We ran binary-encounter-Bethe (BEB) theory on Hartree-Fock orbitals with an ωB97M-V threshold on gaseous tmeda (name: tetramethylethylenediamine) (remark: not checked against measurements) and found that its 70 eV total electron ionisation (EI) cross-section is 20.5 Å², its 100 eV total electron ionisation (EI) cross-section is 20.1 Å², its 200 eV total electron ionisation (EI) cross-section is 16.1 Å², its 500 eV total electron ionisation (EI) cross-section is 9.48 Å² and its 1000 eV total electron ionisation (EI) cross-section is 5.76 Å².

We ran binary-encounter-Bethe (BEB) theory on Hartree-Fock orbitals with an ωB97M-V threshold on gaseous Te(OEt)2 (name: diethoxotellurium) (remark: not checked against measurements) and found that its 70 eV total electron ionisation (EI) cross-section is 18.0 Å², its 100 eV total electron ionisation (EI) cross-section is 17.6 Å², its 200 eV total electron ionisation (EI) cross-section is 14.1 Å², its 500 eV total electron ionisation (EI) cross-section is 8.30 Å² and its 1000 eV total electron ionisation (EI) cross-section is 5.04 Å².